crystal & case & theory & surface deformation energy [eV] & adsorbate strain energy (distortion/interaction analysis) [eV] & interaction energy of the deformed adsorbate and surface [eV] & nonlocal dispersion component of E$_{ads}$ [eV] & ΔE$_{ZPE}$ on adsorption [eV] & highest normal-mode wavenumber of the adsorbate in the harmonic approximation [cm-1] \\
\hline
BF$_{3}$/Si(111):Cl, with each top-layer Si bonded to a single Cl & coverage 0.87 per nm², intact & r²SCAN+rVV10 & 0.00 & 0.00 & -0.19 & -0.12 & 0.01 & 1451 \\